Computed values

r2SCAN-D4/SMD//B3LYP-D4 gives the aqueous cleavage of the Si-O bond of SiF3-OSi(OH)3 (a cluster model of SiO2) by F⁻ (6 further explicit waters, etchant at 1 mol/L, associative path) (remark: this method missed its lab check) a ΔG‡ at 25 °C (maximum rise in G from the reactants or any prior minimum) of 28.1 kJ/mol and a log10 of the reaction rate per bond in 1/s from the Eyring equation at 25 °C with 1 M etchant of 7.9.

r2SCAN-D4/SMD//B3LYP-D4 predicts that the aqueous scission of the titanium–oxygen bond in Ti(OH)3-OTi(OH)3 (a molecular model for TiO2) by HF in the presence of H3O⁺ (1 M preassembled etchant plus 3 more explicit water molecules, initial binding of the incoming ligand at the metal, not the lowest channel identified) (remark: this method missed its lab check; the metal has fewer neighbors than in many solids, so may react far more easily than its film; the metal may hold too few waters; ωB97M-V's barriers on metals are below measured ones; forms with a further bridge, which can be much lower, were left out) has a ΔG‡ at 25 °C (maximum rise in G from the reactants or any prior minimum) of 62.1 kJ/mol.

ωB97M-V/C-PCM//B3LYP-D4 predicts that the aqueous cleavage of the Si-O bond of Si(OCH3)2(CH=CH2)-OCH3 by acid hydrolysis with H3O⁺ (3 additional explicit waters, etchant concentration 1 mol/L, associative mechanism, alternative to the lowest-energy path located) (remark: this method missed its lab check; probably too high, as the hydronium must stay beside the bond) has a ΔG‡ at 25 °C (maximum rise in G from the reactants or any prior minimum) of 74.7 kJ/mol.

ωB97M-V/SMD//B3LYP-D4 predicts that HF-induced Ge-Ge bond breaking in GeH2(GeH3)-GeH3 (a germanium cluster model) in water (6 additional explicit water molecules, 1 M etchant, direct pathway without adduct formation) (remark: this method missed its lab check; ωB97M-V's barriers for Ge and SiGe are far above those from measured etch rates) has a ΔG‡ at 25 °C (maximum rise in G from the reactants or any prior minimum) of 154.5 kJ/mol, a log10 of the reaction rate per bond in 1/s from the Eyring equation at 25 °C with 1 M etchant of -14.3 and a decimal logarithm of the second-order Eyring rate coefficient per bond in dm³ mol⁻¹ s⁻¹ at 25 °C and infinite dilution of -14.3.

ωB97M-V/SMD//B3LYP-D4 predicts that the cleavage of the Mo–O bond by aqueous H2PO4⁻ in the MoO2(OH)-OMoO2OH cluster model of MoO3 (1 M etchant, 3 more waters treated explicitly, bond from the metal to the incoming group forms first) (remark: this method missed its lab check; the metal has fewer neighbors than in many solids, so may react far more easily than its film; the metal may hold too few waters; ωB97M-V's barriers on metals are below measured ones; forms with a further bridge, which can be much lower, were left out) has a ΔG‡ at 25 °C (maximum rise in G from the reactants or any prior minimum) of 31.7 kJ/mol and a log10 of the reaction rate per bond in 1/s from the Eyring equation at 25 °C with 1 M etchant of 7.2.

r2SCAN-D4/SMD//B3LYP-D4 predicts that Y–O bond cleavage in Y(OH)2(H2O)-OY(OH)2(H2O) (a cluster model of Y2O3) by HF in aqueous solution (1 M etchant, 3 more waters treated explicitly, bond from the metal to the incoming group forms first) (remark: this method missed its lab check; the metal has fewer neighbors than in many solids, so may react far more easily than its film; the metal may hold too few waters; ωB97M-V's barriers on metals are below measured ones; forms with a further bridge, which can be much lower, were left out) has a ΔG‡ at 25 °C (maximum rise in G from the reactants or any prior minimum) of 35.9 kJ/mol and a log10 of the reaction rate per bond in 1/s from the Eyring equation at 25 °C with 1 M etchant of 6.5.

r2SCAN-D4/SMD//B3LYP-D4 gives the aqueous cleavage of the Si-Si bond of Si(SiH3)2F-SiH3 (a cluster model of silicon) by NH2O⁻ (3 further explicit waters, etchant at 1 mol/L, an alternative to the lowest path found, associative path) (remark: this method missed its lab check; rough, as a constrained structure stands in for a saddle) a ΔG‡ at 25 °C (maximum rise in G from the reactants or any prior minimum) of 81.6 kJ/mol.

PBE0-D3(BJ)/SMD//B3LYP-D4 gives the Si-H bond of Si(OSiH3)(SiH3)2-H, a model cluster for native silicon oxide, oxidized by aqueous H2O2 with added HCl (extra explicit H2O: 3, etchant: 1 M and preassociated, oxidation: multistep) (remark: this method missed its lab check) a ΔG‡ at 25 °C (maximum rise in G from the reactants or any prior minimum) of 105.5 kJ/mol and a log10 of the Eyring rate constant per bond (s⁻¹) at 25 °C and 1 M preassociated etchant of -5.7.

ωB97M-V/C-PCM//B3LYP-D4 predicts that the aqueous cleavage of the Si-O bond of Si(OH)-O at a corner of the cube Si8O12, whose other corners bear H (a cluster model of SiO2) by F⁻ (1 M etchant, 3 more waters treated explicitly, associative channel) (remark: this method missed its lab check) has a ΔG‡ at 25 °C (maximum rise in G from the reactants or any prior minimum) of 58.1 kJ/mol and a log10 of the reaction rate per bond in 1/s from the Eyring equation at 25 °C with 1 M etchant of 2.6.

LC-ωPBE-D3(BJ)/SMD//B3LYP-D4 predicts that the aqueous oxidation of the Si-Sb bond of SiH2(OH)-SbH2 (a cluster model of antimony-doped silicon) by peracetic acid with HF (3 extra explicit water molecules, etchant 1 M with components pre-complexed, non-lowest alternative, multi-step oxidation) (remark: this method missed its lab check; rough, as a constrained structure stands in for a saddle) has a ΔG‡ at 25 °C (maximum rise in G from the reactants or any prior minimum) of 94.4 kJ/mol.

LC-ωPBE-D3(BJ)/SMD//B3LYP-D4 predicts that the oxidation of the Ge–Si bond in GeH2(SiH3)-SiH3 (a cluster model of SiGe) by aqueous H2O2 in the presence of HCl (extra explicit H2O: 3, etchant: 1 M and preassociated, oxidation: single-step) (remark: this method missed its lab check; ωB97M-V's barriers for Ge and SiGe are far above those from measured etch rates) has a ΔG‡ at 25 °C (maximum rise in G from the reactants or any prior minimum) of 147.9 kJ/mol and a log10 of the Eyring rate constant per bond (s⁻¹) at 25 °C and 1 M preassociated etchant of -13.1.

r2SCAN-D4/SMD//B3LYP-D4 predicts that the cleavage of the Ga–N bond by aqueous HF2⁻ in the GaCl2(H2O)-NHGa(OH)2(H2O) cluster model of GaN (1 M etchant, 3 more waters treated explicitly, bond from the metal to the incoming group forms first) (remark: this method missed its lab check; the metal has fewer neighbors than in many solids, so may react far more easily than its film; the metal may hold too few waters; ωB97M-V's barriers on metals are below measured ones; forms with a further bridge, which can be much lower, were left out) has a ΔG‡ at 25 °C (maximum rise in G from the reactants or any prior minimum) of 55.9 kJ/mol and a log10 of the reaction rate per bond in 1/s from the Eyring equation at 25 °C with 1 M etchant of 3.0.